First-principles data

Formula  Case  Method  Remark  Log10 of the net rate per site in s⁻¹, ignoring competing reactions (150 °C)  Log10 of the net rate per site in s⁻¹, ignoring competing reactions (250 °C)  Log10 of the net rate per site in s⁻¹, ignoring competing reactions (350 °C)
a-SiO2 (4.1 OH/nm²)  reaction O-H* + HfCl4 → O-HfCl3* + HCl at a full inhibitor layer of benzotriazole (bound by benzotriazole + OH* → C6H4N3* + H2O; 2.1 per nm²), at a gas pressure of 10 Pa, in a 1.45 nm² simulation cell  transition-state theory on HSE06-D3(BJ)//r2SCAN+rVV10  not checked against measurements; one patch of a glass that a learned potential made; the slab has a lower form; with estimated vibrations  2.8  3.0  2.6